Calculated properties

| Crystal | Space group | Case | Theory | Remark | Result |
|---|---|---|---|---|---|
| cyclo[CCCHCHCHCH](a) → cyclo[CCCCHCHCH](a) + H(a) step on a RuAl(100) slab with Al termination | - | - | optB88-vdW//rev-vdW-DF2 | not checked against measurements | surface reaction energy ΔE, each adsorbate in its own cell 0.69 eV |
| amorphous multicomponent oxide with In, Ga and Zn cations in a mole ratio of 1:3:2 | - | Zn atom (bonded to 4 O at 1.98 to 2.12 Å), defect-free, quenched sample 2 | LAK on r2SCAN geometries | such values missed their lab check; a learned potential made the glass | ⁶⁷Zn quadrupolar coupling constant C_Q -20.8 MHz |
| zinc-blende BN | - | carbon incorporated on the boron sublattice, in its lowest form at each charge | HSE06 | not checked against measurements | min eig(P_ij), elastic dipole tensor, q = -1, E_F − E_VBM = 0 (positive for expansion) -0.6 eV; P_2 (principal elastic dipole components ordered P_1 ≤ P_2 ≤ P_3, positive = expansive), q = -1, E_F = E_VBM 6.5 eV; highest elastic dipole principal value for the defect with charge -1, Fermi level at the top of the valence band (expansion positive) 20.2 eV |
| the reaction hfac* + O* → CF3C(O)CC(CF3)O* + OH* on Cu(111) | - | hfac: hexafluoroacetylacetonate | r2SCAN+rVV10//rev-vdW-DF2 | not checked against measurements | surface reaction energy ΔE, each adsorbate in its own cell -0.28 eV |
| the 180° domain wall on (21-30) in wurtzite Ga0.870Sc0.130N | - | an IDB* with a kink every 2½ cells, whose step moves those kinks, one random arrangement of 216 sites | r2SCAN+rVV10 | not checked against measurements | γ_DW 314 mJ/m² |
| wurtzite ZnO | P63mc | strontium incorporated on the zinc sublattice | DD-RSH-CAM | a charge may not be stable; a further charge may be stable | most positive stable charge state 2 e; lowest stable charge state q 0.00 e |
| a free-standing (112) film of 10 cation layers cut from tetragonal (P42/nmc) Hf0.5Zr0.5O2 | - | indexed on a 3.6 × 3.6 × 5.2 Å cell, Hf and Zr in alternate planes, bare | PBEsol on r2SCAN+rVV10 geometries | not checked against measurements; it may have no barrier to the lower form; only metastable | surface energy (mean of both faces) 1.58 J m⁻²; ΔE vs. bulk monoclinic (P21/c) 467.2 meV per cation; absolute value of the vacuum-level discontinuity across the film 0.00 eV |
| rhombohedral LaAlO3 | R-3c | nitrogen incorporated on the oxygen sublattice, charge -1, atom: Al with 1 N at 1.90 Å and 5 O at 1.92 to 1.93 Å, 1.9 Å from the defect | PBEsol ΔSCF on r2SCAN geometries | such values missed their lab check, which had only other elements | ΔBE(Al 2p) vs. defect-free bulk -0.52 eV |
| clean TiN (100) facet | - | reaction Mo(NtBu)2(NMe2)2 → Mo(NtBu)2(NMe2)* + NMe2* (Mo(NtBu)2(NMe2)2 = bis(tert-butylimido)bis(dimethylamido)molybdenum) at a full inhibitor layer of butanethiol (bound by BuSH → C4H9S* + ½ H2; 5.6 per nm²), 1.78 nm² cell | rev-vdW-DF2//r2SCAN+rVV10 | not checked against measurements; a surface atom is drawn up, over an unknown barrier; from a constrained structure, not a true saddle; its electronic state is in doubt; the reference layer relaxed to a lower form | transition-state level, with the zero of energy at the separated reactants 6.00 eV; activation energy from the adsorbed state 6.50 eV; ΔE_TS, inhibited minus uninhibited surface, each at its best site 8.18 eV |
| gaseous MoO(OH)2 | - | name: dihydroxooxomolybdenum | ωB97M-V//ωB97X-D3(BJ) | the singlet is spin-contaminated, so the true gap may differ much; a ground state's spin is unsure | electronic energy of the singlet state with respect to the triplet state 0.08 eV |
| breaking of the Si-O bond in a cluster model of SiO2, Si(OH)3-OSiF3, on reaction with HF in the aqueous phase | - | 3 further explicit waters, etchant at 1 mol/L, associative path | ωB97M-V/C-PCM//B3LYP-D4 | this method missed its lab check | ΔG of the reactant complex vs. separated reactants (25 °C) 26.7 kJ/mol; ΔG_TS1 vs. isolated reactants (Si–F bond making plus 2 H transfers, T = 25 °C) 50.4 kJ/mol; Gibbs free energy of the intermediate (adduct) relative to the separated reactants at 25 °C 27.7 kJ/mol; Gibbs free energy of TS2 (Si–O bond cleavage with H transfer) relative to the separated reactants at 25 °C 51.1 kJ/mol; relative Gibbs energy of the post-reaction complex (25 °C, separated reactants as zero) 7.6 kJ/mol |
| elementary step AlHI* + * → AlI* + H* on Al3Ta(110) with Al termination | - | - | harmonic transition-state theory on rev-vdW-DF2 | this method missed its lab check on barriers | log10 of the forward rate constant in s⁻¹ at 200 °C 7.3; log10 of the forward rate constant in s⁻¹ at 300 °C 8.4; log10 of the forward rate constant in s⁻¹ at 400 °C 9.2 |